{"compound": "amorphous In-Ga oxide (In:Ga = 2:1)", "system": "O atom (bonded to 3 In and 2 Ga; 2.93 Å from the defect) at interstitial H (charge +1; as a hydroxyl; nearest metals Ga at 2.6 Å, In at 2.7 Å, In at 2.8 Å, In at 2.8 Å and Ga at 3.1 Å)", "method": "DFT (r2SCAN)", "remark": "such values missed their lab check; a learned potential made the glass", "¹⁷O QCC (C_Q) [MHz]": -2.26, "EFG asymmetry parameter η": 0.61}